- ZnSrO₂ (Pnma), temperature: 300: Boltzmann equation in the hybrid HSE06 average lattice thermal conductivity at 300 K from the Boltzmann transport equation (HSE06) 4.93 W/(m·K), lowest principal lattice thermal conductivity (LTC) at 300 K from an HSE06 phonon BTE calculation 3.82 W/(m·K), max/min LTC anisotropy at 300 K (DFT-HSE06 + BTE) 1.59, mode-averaged relative phonon linewidth ⟨Γ/ω⟩ (HSE06 + BTE, 300 K) 2.85 %, off-diagonal fraction κOD/κL at 300 K from phonon Boltzmann transport at the HSE06 level 6.71 %
- Ba2TiO4 (Pnma), temperature: 300: Boltzmann equation in the hybrid HSE06 average lattice thermal conductivity at 300 K from the Boltzmann transport equation (HSE06) 2.00 W/(m·K), lowest principal lattice thermal conductivity (LTC) at 300 K from an HSE06 phonon BTE calculation 1.66 W/(m·K), max/min LTC anisotropy at 300 K (DFT-HSE06 + BTE) 1.33, mean relative phonon linewidth at 300 K (HSE06) 3.2 %, off-diagonal fraction κOD/κL at 300 K from phonon Boltzmann transport at the HSE06 level 13.44 %
- Nb₄Cu₂O₁₁ (Cc), temperature: 300: Boltzmann equation in the hybrid HSE06 average lattice thermal conductivity at 300 K from the Boltzmann transport equation (HSE06) 2.21 W/(m·K), lowest principal lattice thermal conductivity (LTC) at 300 K from an HSE06 phonon BTE calculation 1.66 W/(m·K), max/min LTC anisotropy at 300 K (DFT-HSE06 + BTE) 1.62, mode-averaged relative phonon linewidth ⟨Γ/ω⟩ (HSE06 + BTE, 300 K) 3.06 %, off-diagonal fraction κOD/κL at 300 K from phonon Boltzmann transport at the HSE06 level 35.29 %
- FeMn₂KO₆ (C2/m), temperature: 300: Boltzmann equation in the hybrid HSE06 (remark: without scattering by spins) average lattice thermal conductivity at 300 K from the Boltzmann transport equation (HSE06) 9.86 W/(m·K), lowest principal lattice thermal conductivity (LTC) at 300 K from an HSE06 phonon BTE calculation 1.66 W/(m·K), max/min LTC anisotropy at 300 K (DFT-HSE06 + BTE) 8.45
- VClF2 (C2/m), temperature: 300: Boltzmann equation in the hybrid HSE06+D3 (remark: without scattering by spins) average lattice thermal conductivity at 300 K from the Boltzmann transport equation (HSE06) 9.34 W/(m·K), lowest principal lattice thermal conductivity (LTC) at 300 K from an HSE06 phonon BTE calculation 1.13 W/(m·K), max/min LTC anisotropy at 300 K (DFT-HSE06 + BTE) 13.10
- YSi₈O (R3̄m), temperature: 300: Boltzmann equation in the hybrid HSE06 average lattice thermal conductivity at 300 K from the Boltzmann transport equation (HSE06) 30.88 W/(m·K), lowest principal lattice thermal conductivity (LTC) at 300 K from an HSE06 phonon BTE calculation 13.48 W/(m·K), max/min LTC anisotropy at 300 K (DFT-HSE06 + BTE) 2.94, mode-averaged relative phonon linewidth ⟨Γ/ω⟩ (HSE06 + BTE, 300 K) 0.60 %, off-diagonal fraction κOD/κL at 300 K from phonon Boltzmann transport at the HSE06 level 1.46 %
- TiGeO₄ (Cmmm), temperature: 300: Boltzmann equation in the hybrid HSE06 average lattice thermal conductivity at 300 K from the Boltzmann transport equation (HSE06) 18.65 W/(m·K), smallest principal value of the lattice thermal conductivity tensor at 300 K (HSE06) 13.6 W/(m·K), max/min LTC anisotropy at 300 K (DFT-HSE06 + BTE) 1.99, mode-averaged relative phonon linewidth ⟨Γ/ω⟩ (HSE06 + BTE, 300 K) 2.46 %, off-diagonal fraction κOD/κL at 300 K from phonon Boltzmann transport at the HSE06 level 2.67 %
- Hf₂InKN₄ (R3̄m), temperature: 300: Boltzmann equation in the hybrid HSE06 average lattice thermal conductivity at 300 K from the Boltzmann transport equation (HSE06) 11.56 W/(m·K), smallest principal value of the lattice thermal conductivity tensor at 300 K (HSE06) 3.87 W/(m·K), κ_lat anisotropy (most conductive over least conductive direction) at T = 300 K in HSE06 4, mean relative phonon linewidth at 300 K (HSE06) 1.8 %, off-diagonal fraction κOD/κL at 300 K from phonon Boltzmann transport at the HSE06 level 2.87 %
- CuBO₃ (Pnma), temperature: 300: Boltzmann equation in the hybrid HSE06 average lattice thermal conductivity at 300 K from the Boltzmann transport equation (HSE06) 3.63 W/(m·K), smallest principal value of the lattice thermal conductivity tensor at 300 K (HSE06) 2.90 W/(m·K), κ_lat anisotropy (most conductive over least conductive direction) at T = 300 K in HSE06 1.5, mean relative phonon linewidth at 300 K (HSE06) 4.7 %, off-diagonal fraction κOD/κL at 300 K from phonon Boltzmann transport at the HSE06 level 9.97 %
- CdIr2Te4 (Fd-3m), temperature: 300, grain: 50: Boltzmann equation in the hybrid HSE06 average lattice thermal conductivity at 300 K from the Boltzmann transport equation (HSE06) 12.68 W/(m·K), lowest principal lattice thermal conductivity (LTC) at 300 K from an HSE06 phonon BTE calculation 12.68 W/(m·K), max/min LTC anisotropy at 300 K (DFT-HSE06 + BTE) 1.00, mode-averaged relative phonon linewidth ⟨Γ/ω⟩ (HSE06 + BTE, 300 K) 0.71 %, off-diagonal fraction κOD/κL at 300 K from phonon Boltzmann transport at the HSE06 level 1.62 %, isotropically averaged κph for 50 nm grains at 300 K at the HSE06 level 3.3 W/(m·K)
- PtSrO₃ (Cmcm), temperature: 300: Boltzmann equation in the hybrid HSE06 average lattice thermal conductivity at 300 K from the Boltzmann transport equation (HSE06) 28.56 W/(m·K), smallest principal value of the lattice thermal conductivity tensor at 300 K (HSE06) 12.79 W/(m·K), κ_lat anisotropy (most conductive over least conductive direction) at T = 300 K in HSE06 3.9, mean relative phonon linewidth at 300 K (HSE06) 0.7 %, off-diagonal fraction κOD/κL at 300 K from phonon Boltzmann transport at the HSE06 level 0.55 %
- Al₃Ge₂As₃ (R3m), temperature: 300: Boltzmann equation in the hybrid HSE06 average lattice thermal conductivity at 300 K from the Boltzmann transport equation (HSE06) 50.17 W/(m·K), lowest principal lattice thermal conductivity (LTC) at 300 K from an HSE06 phonon BTE calculation 37.61 W/(m·K), max/min LTC anisotropy at 300 K (DFT-HSE06 + BTE) 1.50, mean relative phonon linewidth at 300 K (HSE06) 0.3 %, off-diagonal fraction κOD/κL at 300 K from phonon Boltzmann transport at the HSE06 level 0.47 %
- YGeAsO₆ (P312), temperature: 300: Boltzmann equation in the hybrid HSE06 average lattice thermal conductivity at 300 K from the Boltzmann transport equation (HSE06) 15.05 W/(m·K), lowest principal lattice thermal conductivity (LTC) at 300 K from an HSE06 phonon BTE calculation 11.97 W/(m·K), max/min LTC anisotropy at 300 K (DFT-HSE06 + BTE) 1.39, mode-averaged relative phonon linewidth ⟨Γ/ω⟩ (HSE06 + BTE, 300 K) 0.96 %, off-diagonal fraction κOD/κL at 300 K from phonon Boltzmann transport at the HSE06 level 1.76 %
- ordered Ge₀.₅Si₀.₅O₂ (Cmmm), temperature: 300: Boltzmann equation in the hybrid HSE06 average lattice thermal conductivity at 300 K from the Boltzmann transport equation (HSE06) 54.56 W/(m·K), smallest principal value of the lattice thermal conductivity tensor at 300 K (HSE06) 42.8 W/(m·K), max/min LTC anisotropy at 300 K (DFT-HSE06 + BTE) 1.64, mode-averaged relative phonon linewidth ⟨Γ/ω⟩ (HSE06 + BTE, 300 K) 0.69 %, off-diagonal fraction κOD/κL at 300 K from phonon Boltzmann transport at the HSE06 level 0.62 %
- B₂O₃ (Aea2), temperature: 300: Boltzmann equation in the hybrid HSE06 average lattice thermal conductivity at 300 K from the Boltzmann transport equation (HSE06) 69.66 W/(m·K), smallest principal value of the lattice thermal conductivity tensor at 300 K (HSE06) 63.9 W/(m·K), max/min LTC anisotropy at 300 K (DFT-HSE06 + BTE) 1.14, mode-averaged relative phonon linewidth ⟨Γ/ω⟩ (HSE06 + BTE, 300 K) 0.51 %, off-diagonal fraction κOD/κL at 300 K from phonon Boltzmann transport at the HSE06 level 0.48 %; vs lab value: B2O3 (amorphous): thermal conductivity 0.52 W/(m K) (298 K, hot-wire)
- La₄BaSi₃O₁₃ (P6₃), temperature: 300: Boltzmann equation in the hybrid HSE06 average lattice thermal conductivity at 300 K from the Boltzmann transport equation (HSE06) 1.38 W/(m·K), lowest principal lattice thermal conductivity (LTC) at 300 K from an HSE06 phonon BTE calculation 1.37 W/(m·K), max/min LTC anisotropy at 300 K (DFT-HSE06 + BTE) 1.01, mode-averaged relative phonon linewidth ⟨Γ/ω⟩ (HSE06 + BTE, 300 K) 4.18 %, off-diagonal fraction κOD/κL at 300 K from phonon Boltzmann transport at the HSE06 level 35.17 %
- Ga₂AgSi₂AsP₄ (C2), temperature: 300, grain: 50: Boltzmann equation in the hybrid HSE06 average lattice thermal conductivity at 300 K from the Boltzmann transport equation (HSE06) 12.78 W/(m·K), lowest principal lattice thermal conductivity (LTC) at 300 K from an HSE06 phonon BTE calculation 12.08 W/(m·K), max/min LTC anisotropy at 300 K (DFT-HSE06 + BTE) 1.13, mode-averaged relative phonon linewidth ⟨Γ/ω⟩ (HSE06 + BTE, 300 K) 0.72 %, off-diagonal fraction κOD/κL at 300 K from phonon Boltzmann transport at the HSE06 level 0.57 %, isotropically averaged κph for 50 nm grains at 300 K at the HSE06 level 2.9 W/(m·K)
- 2H-ScCuO₂, temperature: 300: Boltzmann equation in the hybrid HSE06 average lattice thermal conductivity at 300 K from the Boltzmann transport equation (HSE06) 32.49 W/(m·K), lowest principal lattice thermal conductivity (LTC) at 300 K from an HSE06 phonon BTE calculation 24.03 W/(m·K), max/min LTC anisotropy at 300 K (DFT-HSE06 + BTE) 2.06, mode-averaged relative phonon linewidth ⟨Γ/ω⟩ (HSE06 + BTE, 300 K) 1.14 %, off-diagonal fraction κOD/κL at 300 K from phonon Boltzmann transport at the HSE06 level 0.68 %
- fluorite-type BaF₂, temperature: 300: Boltzmann equation in the hybrid HSE06 average lattice thermal conductivity at 300 K from the Boltzmann transport equation (HSE06) 5.27 W/(m·K), lowest principal lattice thermal conductivity (LTC) at 300 K from an HSE06 phonon BTE calculation 5.27 W/(m·K), max/min LTC anisotropy at 300 K (DFT-HSE06 + BTE) 1.00, mode-averaged relative phonon linewidth ⟨Γ/ω⟩ (HSE06 + BTE, 300 K) 4.30 %, off-diagonal fraction κOD/κL at 300 K from phonon Boltzmann transport at the HSE06 level 2.95 %; vs lab value: thermal conductivity 11.72 W/(m K) (fluorite, single crystal, 286 K)
- Al₂SiCN₂ (Cmc2₁), temperature: 300, grain: 20: Boltzmann equation in the hybrid HSE06 average lattice thermal conductivity at 300 K from the Boltzmann transport equation (HSE06) 216.87 W/(m·K), lowest principal lattice thermal conductivity (LTC) at 300 K from an HSE06 phonon BTE calculation 206.49 W/(m·K), max/min LTC anisotropy at 300 K (DFT-HSE06 + BTE) 1.11, mode-averaged relative phonon linewidth ⟨Γ/ω⟩ (HSE06 + BTE, 300 K) 0.20 %, off-diagonal fraction κOD/κL at 300 K from phonon Boltzmann transport at the HSE06 level 0.23 %, isotropically averaged κph for 20 nm grains at 300 K at the HSE06 level 25.2 W/(m·K)
- Be₂BPN₄ (I4̄), temperature: 300: Boltzmann equation in the hybrid HSE06 average lattice thermal conductivity at 300 K from the Boltzmann transport equation (HSE06) 287.74 W/(m·K), lowest principal lattice thermal conductivity (LTC) at 300 K from an HSE06 phonon BTE calculation 274.29 W/(m·K), max/min LTC anisotropy at 300 K (DFT-HSE06 + BTE) 1.15, mode-averaged relative phonon linewidth ⟨Γ/ω⟩ (HSE06 + BTE, 300 K) 0.10 %, off-diagonal fraction κOD/κL at 300 K from phonon Boltzmann transport at the HSE06 level 0.03 %
- 2H-MoS₂, temperature: 300: Boltzmann equation in the hybrid HSE06+D3 (remark: relaxed again to a volume 8% smaller than its try's) average lattice thermal conductivity at 300 K from the Boltzmann transport equation (HSE06) 78.50 W/(m·K), lowest principal lattice thermal conductivity (LTC) at 300 K from an HSE06 phonon BTE calculation 7.86 W/(m·K), max/min LTC anisotropy at 300 K (DFT-HSE06 + BTE) 14.48, mode-averaged relative phonon linewidth ⟨Γ/ω⟩ (HSE06 + BTE, 300 K) 0.15 %, off-diagonal fraction κOD/κL at 300 K from phonon Boltzmann transport at the HSE06 level 0.09 %; vs lab value: thermal conductivity 52 W/(m K) (298 K, few-layer)
- Sn₄ZnNa₂Ge (Cc), temperature: 300: Boltzmann equation in the hybrid HSE06 average lattice thermal conductivity at 300 K from the Boltzmann transport equation (HSE06) 0.89 W/(m·K), lowest principal lattice thermal conductivity (LTC) at 300 K from an HSE06 phonon BTE calculation 0.83 W/(m·K), max/min LTC anisotropy at 300 K (DFT-HSE06 + BTE) 1.12, mean relative phonon linewidth at 300 K (HSE06) 3.3 %, off-diagonal fraction κOD/κL at 300 K from phonon Boltzmann transport at the HSE06 level 18.47 %
- KMgBO3 (P213), temperature: 300: Boltzmann equation in the hybrid HSE06 average lattice thermal conductivity at 300 K from the Boltzmann transport equation (HSE06) 2.24 W/(m·K), lowest principal lattice thermal conductivity (LTC) at 300 K from an HSE06 phonon BTE calculation 2.24 W/(m·K), max/min LTC anisotropy at 300 K (DFT-HSE06 + BTE) 1.00, mode-averaged relative phonon linewidth ⟨Γ/ω⟩ (HSE06 + BTE, 300 K) 3.50 %, off-diagonal fraction κOD/κL at 300 K from phonon Boltzmann transport at the HSE06 level 18.00 %
- Al₄PbBaO₈ (Pm), temperature: 300: Boltzmann equation in the hybrid HSE06 average lattice thermal conductivity at 300 K from the Boltzmann transport equation (HSE06) 2.20 W/(m·K), lowest principal lattice thermal conductivity (LTC) at 300 K from an HSE06 phonon BTE calculation 1.86 W/(m·K), max/min LTC anisotropy at 300 K (DFT-HSE06 + BTE) 1.32, mean relative phonon linewidth at 300 K (HSE06) 2.7 %, off-diagonal fraction κOD/κL at 300 K from phonon Boltzmann transport at the HSE06 level 27.10 %
- AlBe₃AgO₅ (R3m), temperature: 300: Boltzmann equation in the hybrid HSE06 average lattice thermal conductivity at 300 K from the Boltzmann transport equation (HSE06) 64.50 W/(m·K), smallest principal value of the lattice thermal conductivity tensor at 300 K (HSE06) 15.67 W/(m·K), κ_lat anisotropy (most conductive over least conductive direction) at T = 300 K in HSE06 5.7, mean relative phonon linewidth at 300 K (HSE06) 0.5 %, off-diagonal fraction κOD/κL at 300 K from phonon Boltzmann transport at the HSE06 level 0.00 %
- HgSr₂Ge (Fm3̄m), temperature: 300: Boltzmann equation in the hybrid HSE06 average lattice thermal conductivity at 300 K from the Boltzmann transport equation (HSE06) 0.88 W/(m·K), lowest principal lattice thermal conductivity (LTC) at 300 K from an HSE06 phonon BTE calculation 0.88 W/(m·K), max/min LTC anisotropy at 300 K (DFT-HSE06 + BTE) 1.00, mode-averaged relative phonon linewidth ⟨Γ/ω⟩ (HSE06 + BTE, 300 K) 5.78 %, off-diagonal fraction κOD/κL at 300 K from phonon Boltzmann transport at the HSE06 level 13.89 %
- Si₃As₄ (C2/m), temperature: 300: Boltzmann equation in the hybrid HSE06 average lattice thermal conductivity at 300 K from the Boltzmann transport equation (HSE06) 13.80 W/(m·K), smallest principal value of the lattice thermal conductivity tensor at 300 K (HSE06) 2.15 W/(m·K), κ_lat anisotropy (most conductive over least conductive direction) at T = 300 K in HSE06 14.2, mean relative phonon linewidth at 300 K (HSE06) 0.4 %, off-diagonal fraction κOD/κL at 300 K from phonon Boltzmann transport at the HSE06 level 0.75 %
- VTaO₄ (I4₁md), temperature: 300: Boltzmann equation in the hybrid HSE06 (remark: without scattering by spins) average lattice thermal conductivity at 300 K from the Boltzmann transport equation (HSE06) 12.66 W/(m·K), lowest principal lattice thermal conductivity (LTC) at 300 K from an HSE06 phonon BTE calculation 12.22 W/(m·K), max/min LTC anisotropy at 300 K (DFT-HSE06 + BTE) 1.05
- wurtzite AlN (P63mc), temperature: 300: Boltzmann equation in the hybrid HSE06 average lattice thermal conductivity at 300 K from the Boltzmann transport equation (HSE06) 333.15 W/(m·K), lowest principal lattice thermal conductivity (LTC) at 300 K from an HSE06 phonon BTE calculation 312.25 W/(m·K), max/min LTC anisotropy at 300 K (DFT-HSE06 + BTE) 1.10, mode-averaged relative phonon linewidth ⟨Γ/ω⟩ (HSE06 + BTE, 300 K) 0.20 %, off-diagonal fraction κOD/κL at 300 K from phonon Boltzmann transport at the HSE06 level 0.00 %; vs lab value: thermal conductivity 180 W/(m K) (wurtzite, ceramic)
- AuBa₂As (Fm3̄m), temperature: 300: Boltzmann equation in the hybrid HSE06 average lattice thermal conductivity at 300 K from the Boltzmann transport equation (HSE06) 0.92 W/(m·K), lowest principal lattice thermal conductivity (LTC) at 300 K from an HSE06 phonon BTE calculation 0.92 W/(m·K), max/min LTC anisotropy at 300 K (DFT-HSE06 + BTE) 1.00, mode-averaged relative phonon linewidth ⟨Γ/ω⟩ (HSE06 + BTE, 300 K) 4.45 %, off-diagonal fraction κOD/κL at 300 K from phonon Boltzmann transport at the HSE06 level 10.12 %
- InZn₂PSe₂ (P3m1), temperature: 300: Boltzmann equation in the hybrid HSE06 average lattice thermal conductivity at 300 K from the Boltzmann transport equation (HSE06) 13.47 W/(m·K), lowest principal lattice thermal conductivity (LTC) at 300 K from an HSE06 phonon BTE calculation 12.59 W/(m·K), max/min LTC anisotropy at 300 K (DFT-HSE06 + BTE) 1.10, mode-averaged relative phonon linewidth ⟨Γ/ω⟩ (HSE06 + BTE, 300 K) 0.83 %, off-diagonal fraction κOD/κL at 300 K from phonon Boltzmann transport at the HSE06 level 0.67 %